Calculated properties

Compound, Method, Remark, Result
system of one H2 molecule and an unsupported graphene layer with a benzene-like C6 unit cut out and each of the 6 rim atoms functionalized with one H, transition-state theory on HSE06-D3(BJ) on r²SCAN+rVV10 geometries, "not checked against measurements; rough, by a factor of ten or more; no tunnelling", "log10 of the through-sheet barrier-crossing rate (s⁻¹ per pore, from the gas phase at 1 bar, 25 °C) -4.2; log10 of the through-sheet barrier-crossing rate (s⁻¹ per pore, from the gas phase at 1 bar, 400 °C) 2.0"
free-standing graphene sheet with one Kr atom on it and a V6 pore (one missing hexagon) whose 6 edge atoms are replaced by O, transition-state theory on rev-vdW-DF2 on r²SCAN+rVV10 geometries, "not checked against measurements; rough, by a factor of ten or more; no tunnelling", "log10 of the through-sheet barrier-crossing rate (s⁻¹ per pore, from the gas phase at 1 bar, 25 °C) -7.1; log10 of the through-sheet barrier-crossing rate (s⁻¹ per pore, from the gas phase at 1 bar, 400 °C) 0.1"
single Cl2 molecule on a pristine freestanding hexagonal SiO2 bilayer, transition-state theory on RPBE-D3(0) on r²SCAN+rVV10 geometries, "not checked against measurements; rough, by a factor of ten or more; no tunnelling", "log10 of the through-sheet barrier-crossing rate (s⁻¹ per pore, from the gas phase at 1 bar, 25 °C) -30.3; log10 of the through-sheet barrier-crossing rate (s⁻¹ per pore, from the gas phase at 1 bar, 400 °C) -11.3"
"one NO molecule on freestanding O-doped porous monolayer h-BN (one N and the three adjacent atoms removed, O substituting for the 6 rim atoms)", transition-state theory on HSE06-D3(BJ) on r²SCAN+rVV10 geometries, "not checked against measurements; a lower site may be missing; rough, by a factor of ten or more; no tunnelling", "log10 of the through-sheet barrier-crossing rate (s⁻¹ per pore, from the gas phase at 1 bar, 25 °C) -6.7; log10 of the through-sheet barrier-crossing rate (s⁻¹ per pore, from the gas phase at 1 bar, 400 °C) -0.4"
one Ar atom on free-standing pristine monolayer InSe, transition-state theory on RPBE-D3(0) on r²SCAN+rVV10 geometries, "not checked against measurements; rough, by a factor of ten or more; no tunnelling", "log10 of the through-sheet barrier-crossing rate (s⁻¹ per pore, from the gas phase at 1 bar, 25 °C) -84.2; log10 of the through-sheet barrier-crossing rate (s⁻¹ per pore, from the gas phase at 1 bar, 400 °C) -34.0"
one He atom on free-standing graphene with a divacancy, transition-state theory on RPBE-D3(0) on r²SCAN+rVV10 geometries, "not checked against measurements; rough, by a factor of ten or more; no tunnelling", "log10 of the through-sheet barrier-crossing rate (s⁻¹ per pore, from the gas phase at 1 bar, 25 °C) -49.4; log10 of the through-sheet barrier-crossing rate (s⁻¹ per pore, from the gas phase at 1 bar, 400 °C) -18.2"
one Cl atom on free-standing monolayer h-BN with a single B vacancy, transition-state theory on r²SCAN+rVV10, "not checked against measurements; rough, by a factor of ten or more; no tunnelling", "log10 k (k in s⁻¹) for crossing the sheet's penetration barrier at 25 °C, starting from the landing site -27.9; log10 of the prefactor for crossing the barrier through the sheet in s⁻¹ (from where it lands, 25 °C) 12.1; log10 k (k in s⁻¹) for crossing the sheet's penetration barrier at 400 °C, starting from the landing site -5.6; log10 of the prefactor for crossing the barrier through the sheet in s⁻¹ (from where it lands, 400 °C) 12.2"
one He atom on free-standing monolayer h-BN with a single B vacancy, transition-state theory on RPBE-D3(0) on r²SCAN+rVV10 geometries, "not checked against measurements; rough, by a factor of ten or more; no tunnelling", "log10 of the through-sheet barrier-crossing rate (s⁻¹ per pore, from the gas phase at 1 bar, 25 °C) -25.6; log10 of the through-sheet barrier-crossing rate (s⁻¹ per pore, from the gas phase at 1 bar, 400 °C) -7.6"
free-standing graphene sheet with one Ar atom on it and a V6 pore (one missing hexagon) whose 6 edge atoms are replaced by N, transition-state theory on HSE06-D3(BJ) on r²SCAN+rVV10 geometries, "not checked against measurements; rough, by a factor of ten or more; no tunnelling", "log10 of the through-sheet barrier-crossing rate (s⁻¹ per pore, from the gas phase at 1 bar, 25 °C) -5.5; log10 of the through-sheet barrier-crossing rate (s⁻¹ per pore, from the gas phase at 1 bar, 400 °C) 1.0"
one He atom on free-standing monolayer 1H-WS2 with one S vacancy in the upper face, transition-state theory on rev-vdW-DF2 on r²SCAN+rVV10 geometries, "not checked against measurements; rough, by a factor of ten or more; no tunnelling", "log10 of the through-sheet barrier-crossing rate (s⁻¹ per pore, from the gas phase at 1 bar, 25 °C) -89.9; log10 of the through-sheet barrier-crossing rate (s⁻¹ per pore, from the gas phase at 1 bar, 400 °C) -36.2"
one Kr atom on free-standing monolayer h-BN with a four-atom hole (one N and its three neighbours) whose 6 rim atoms are replaced by O, transition-state theory on r²SCAN+rVV10, "not checked against measurements; rough, by a factor of ten or more; no tunnelling", "log10 of the through-sheet barrier-crossing rate (s⁻¹ per pore, from the gas phase at 1 bar, 25 °C) -28.6; per-pore permeation prefactor as log₁₀(A/s⁻¹), from the free gas at 25 °C and 1 bar 5.4; log10 of the through-sheet barrier-crossing rate (s⁻¹ per pore, from the gas phase at 1 bar, 400 °C) -9.5; per-pore permeation prefactor as log₁₀(A/s⁻¹), from the free gas at 400 °C and 1 bar 5.6"
one Xe atom on free-standing monolayer h-BN with a four-atom hole (one N and its three neighbours) whose 6 rim atoms are replaced by O, transition-state theory on HSE06-D3(BJ) on r²SCAN+rVV10 geometries, "not checked against measurements; rough, by a factor of ten or more; no tunnelling", "log10 of the through-sheet barrier-crossing rate (s⁻¹ per pore, from the gas phase at 1 bar, 25 °C) -48.8; log10 of the through-sheet barrier-crossing rate (s⁻¹ per pore, from the gas phase at 1 bar, 400 °C) -18.5"